Computed values

Task: estimate the DFT-r2SCAN result for Na2HgPb (Cmcm).
Answer: net magnetic moment μ 0.00 μ_B/atom

Task: estimate the DFT-PBE result for K5Te3 (I4/m).
Answer: net magnetic moment μ 0.00 μ_B/atom

Q: What does DFT-PBE give for RhPd3Pt4 (I4/mmm)?
A: The net magnetic moment μ is 0.00 μ_B/atom.

Task: estimate the DFT-r2SCAN result for MoSn2 (P6222).
Answer: net magnetic moment μ 0.00 μ_B/atom